Calculated properties

With r²SCAN+D4, we obtain for KSrTlCl6 [P312] a volume of 32 Å3/atom.

Calculations on SnHg7 [Fm-3m] with GAM (remark: without LO-TO splitting) yield a maximum zone-center phonon frequency (no LO-TO splitting) of 59 cm-1.

Calculations on Cd4SbAsI2 [I-4] with DFT-r2SCAN yield a volume of 36 Å3/atom.

Calculations on Ir5Fe [Cmmm] (uniaxially strained by +2.4% along [100], zero transverse strain) with v2-sregTM yield a density of states within about 0.4 eV of the Fermi energy of 1.027 states/eV per atom and a maximum atom-resolved spin moment of 2.895 μB.

With DFT-PBEsol, we obtain for InCu2Ta [Fm-3m] a volume of 15 Å3/atom.

With PET-MAD-S 1.6 (machine-learned potential), we obtain for AgIn2AsS2 [I-4m2] (remark: without LO-TO splitting) a maximum zone-center phonon frequency (no LO-TO splitting) of 287 cm-1.

With HISS, we obtain for NbVB2 [Pmc21] a density of states within about 0.2 eV of the Fermi energy of 0.141 states/eV per atom.

With MS-PBEl, we obtain for Ir3Co2Ti3 [P-62m] (under uniaxial strain of -2.4% in the [0001] direction) a density of states within about 0.2 eV of the Fermi energy of 0.979 states/eV per atom.

Measurements on CuGaS2 (I-42d) find a band gap of 2.48 eV (chalcopyrite, polycrystal, 300 K, direct, photoacoustic spectroscopy). Calculations on chalcopyrite CuGaS2 [I-42d] with HISS+SOC yield a calculated lowest direct band-gap energy E_dir of 2.876 eV.

Calculations on HfIrCuSn [I-4m2] with DFT-PBEsol yield a formation energy from the elements of -0.5 eV per atom.

Calculations on AuMoTi2 [P4/mmm] with DFT-PBEsol yield an incompressibility of 175 GPa.

With DFT (LDA), we obtain for PbCd2S2Te [P3m1] a volume of 30 Å3/atom.